K migration by the vacancy mechanism in Ti2AlC (P63/mmc) (on Al's site, paired with a vacancy of Al) was studied in r2SCAN meta-GGA (remark: a structure wasn't relaxed in its final electronic state), where its QB(K, TS) from Bader charge analysis equals 0.45 e, its m_K at the TS equals 0 μ_B, its defect relaxation volume in the saddle-point configuration equals 13.7 Å^3, its d_min(K-Ti) at the TS equals 2.86 Å and its d_min(K-Al) at the TS equals 3.19 Å.
Vacancy-mediated potassium diffusion in RuTi (No. 221) (Ru-site substitutional–vacancy pair, vacancy also on the Ru site) was studied in r2SCAN meta-GGA, where its QB(K, TS) from Bader charge analysis equals 0.38 e, its m_K at the TS equals 0 μ_B, its defect relaxation volume in the saddle-point configuration equals 12.4 Å^3, its d_min(K-Ti) at the TS equals 2.56 Å and its d_min(K-Ru) at the TS equals 2.99 Å.
an extra K atom in amorphous ZnSnO3 (charge +1, mean over cells) was studied in r2SCAN meta-GGA (remark: a learned potential made the glass), where its Bader atomic charge of K at the TS of the hop equals 0.78 e, its M_tot at the migration TS equals 0.0 μ_B, its dNN(K) at the migration transition state equals 2.26 Å and its distortion energy of the amorphous matrix at the saddle point for migration equals 2.66 eV.